DFT results

compound & case & functional & remark & out-of-plane IR intensity per cell [km/mol] \\
\hline
otherwise H-covered Si(001)-2×1 & band of the Ge-Si stretch of SiH2 bonded to C and Ge (one mode per cell) at the reacting site after the step SiH3CH3(g) → SiH2CH3* + H* (at the two atoms of one dimer (bare Ge and bare Ge)), 2.4 nm² cell & DFT (PBEsol) & not checked against measurements; the product may have lower forms & 0.0 \\